Computed values

DFT-r2SCAN predicts that LiAgVO4 (Imma) has a density of 4.74 g/cm³, an energy above competing phases of 81 meV/atom and a cohesive energy of 4.72 eV/atom.
DFT-r2SCAN gives InMo3F12 (R-3) a density of 4.60 g/cm³, an energy above competing phases of 4 meV/atom and a cohesive energy of 4.49 eV/atom.
r2SCAN+rVV10 predicts that GeV2O7 (Pa-3) has a density of 3.31 g/cm³, an energy above competing phases of 42 meV/atom and a cohesive energy of 5.67 eV/atom.
DFT-r2SCAN predicts that Sr3La2As4 (R-3m) has a density of 4.81 g/cm³, an energy above competing phases of 126 meV/atom and a cohesive energy of 4.20 eV/atom.
r2SCAN+rVV10 predicts that GeTa2Te6 (R-3m) has a density of 7.85 g/cm³, an energy above competing phases of 110 meV/atom, a cohesive energy of 4.20 eV/atom and a states at Fermi level of 0.30 per eV per atom.
r2SCAN+rVV10 predicts that ZrTa2O7 (R-3m) has a density of 8.86 g/cm³, an energy above competing phases of 166 meV/atom and a cohesive energy of 7.43 eV/atom.
DFT-r2SCAN gives Ca2TiReO6 (P21/c) a density of 5.96 g/cm³ and an energy above competing phases of 15 meV/atom.
DFT-r2SCAN gives Be26Si3P16 (C222) a density of 2.25 g/cm³ and a cohesive energy of 3.96 eV/atom.
r2SCAN+U predicts that Cu4FeGa3Rh2O11 (P3m1) has a density of 6.32 g/cm³ and an energy above competing phases of 48 meV/atom.
r2SCAN+rVV10 predicts that LaNdMn2As2Te2 (P3m1) has a density of 5.77 g/cm³ and an energy above competing phases of 127 meV/atom.
DFT-r2SCAN predicts that Y2Ru2O7 (Fd-3m) has a density of 6.25 g/cm³, an energy above competing phases of -19 meV/atom and a cohesive energy of 6.16 eV/atom.
DFT-r2SCAN gives WGaSi (Pbcm) a density of 9.88 g/cm³, an energy above competing phases of 67 meV/atom, a cohesive energy of 5.29 eV/atom and a states at Fermi level of 0.22 per eV per atom.